Calculated properties

[rSCAN] Nb3TaN4 in P21/m, at 12 GPa (remark: doubtful: the cells may differ in a second way, such as a distortion that only some of them made, so their differences needn't come from the stated change): electronic DOS in a window of about ±0.4 eV centered on the Fermi energy = 0.342 states/eV per atom
[r²SCAN] CdLaCsTe3 in Cmcm, -0.75% uniaxial strain along [100]: strain energy = 0.314 meV per atom, uniaxial stress (tension positive) = -0.288 GPa
[PBEsol] Rh3IrCaSr in R3m: E_form = -0.29 eV atom⁻¹
[PBEsol+DMFT] InCoTiHf in P4mm: largest long-lived d-shell local moment in the paramagnetic state = 0.441 μ_B, maximum short-time (τ = 0) d-shell moment = 1.648 μ_B, quasiparticle mass enhancement = 1.375
[r²SCAN] ZnIn3AsTe4 in P1, P1 order with 39% unlike pairs: energy relative to the P1 ordering with 50% unlike pairs = 8.112 meV per atom
[LDA] Li4SrP2 in Cmmm: volume = 17.8 Å^3/atom
[PBEsol] Zn2Co3Nb2 in R-3m, spins ferromagnetic: transverse acoustic velocity vT in polycrystalline form = 2.244 km/s, Debye temperature from elastic constants = 315.3 K
[rev-vdW-DF2] BiGaS in C2/m: E_form = -0.40 eV atom⁻¹
[HSE06] Mg14Si5O24 in Pbam, +2% biaxial strain in the (001) plane, other dimensions held: theoretical smallest direct gap = 6.378 eV, strain energy = 9.080 meV per atom, mean biaxial stress (tension positive) = 7.129 GPa
[r²SCAN] C4H10Cl2N6O4Zn in P21/c, at 2 GPa: static dielectric constant ε0 = 5.5
[r²SCAN] Sn3Si2GeN8 in Cm: lowest optical phonon frequency at Γ (imaginary shown as negative) = 104.2 cm^-1, average ε∞ = 6.340, directionally averaged long-wavelength refractive index = 2.518
[r²SCAN] Ag6Si2O7 in P2/c, +3% uniaxial strain along [010], other dimensions held: optical absorption threshold at 10 per micron = 2.265 eV, R(589 nm) = 18.59 %, 589 nm refractive index = 2.446, k (589 nm) = 0.378, 193 nm refractive index = 1.866, k (193 nm) = 0.946
[PBEsol] Ag2Cu2Rh3 in I4/mmm: volume = 13.8 Å^3/atom
[HSE06] TaHf in Pm-3m: theoretical electronic band gap = 0.00 eV
[r²SCAN] Sn2Si5C in I-4, +1.2% biaxial strain in the (001) plane: theoretical smallest direct gap = 0.480 eV
[PBEsol] Si in P42/mnm: optical absorption threshold at 10 per micron = 1.934 eV, R(589 nm) = 41.67 %, 589 nm refractive index = 4.533, k (589 nm) = 0.685, 193 nm refractive index = 0.841, k (193 nm) = 2.663; vs measured: Si (Fd-3m): refractive index 3.4 (infrared)
[rev-vdW-DF2] demicheleite-(Br) (BiSBr), +3.6% biaxial strain in the (010) plane, other dimensions held: theoretical electronic band gap = 1.93 eV; vs measured: unstrained BiSBr (SbSI type, Pnma): band gap 1.88 eV
[PBEsol] Pb4CdS5 in I4/mmm: volume = 24.7 Å^3/atom
[rev-vdW-DF2] Bi3SbSeTe5 in R3m, at 0.5 GPa: theoretical smallest direct gap = 0.206 eV
[r²SCAN] MoFeCo4Al2 in R-3m: E_form = -0.33 eV atom⁻¹
[PET-OMat-S (machine-learned potential)] Al3Ga5Sb6As2 in Cm: volume = 28.3 Å^3/atom
[r2SCAN+SOC] GaCu2AuSc4 in R-3m: volume = 18.0 Å^3/atom
[r²SCAN] Bi8Te3 in R-3m, -0.5% biaxial strain in the (0001) plane: volume = 36.1 Å^3/atom
[AM05] Ge3SeTe2 in Immm: K0 = 51 GPa
[r²SCAN] Al5CuPtAg in P4mm: volume = 15.0 Å^3/atom
[r²SCAN] Ca2FeO3Br in P4/nmm (remark: not the ground state): net magnetic moment μ = 0.67 Bohr magnetons per atom
[r²SCAN] SnBa3O4 in Amm2 (remark: doubtful: two programs disagree under PBEsol): me* = 1.14 m0
[SevenNet-0 (machine-learned potential)] TaMoRuIr5 in Pmm2: K0 = 314 GPa
[AM05+U+SOC] MnCaSb2 in P4/nmm, +3% biaxial strain in the (001) plane: net magnetic moment μ = 0.00 Bohr magnetons per atom
[GW (G0W0@r2SCAN)] SnLi8GeO8 in Amm2, +4.5% shear strain between [010] and [001]: theoretical smallest direct gap = 5.982 eV, optical transition energy (median) = 12.70 eV
[PBEsol] CuSr2LiO4 in P4/mmm: shear modulus (VRH average) = 57.08 GPa, Hill-averaged Young's modulus = 144.3 GPa, elastic constant C11 = 240.2 GPa, elastic constant C12 = 46.55 GPa, elastic constant C13 = 41.34 GPa, elastic constant C33 = 185.2 GPa
[PBEsol] CoTa15 in Cmmm: K0 = 208 GPa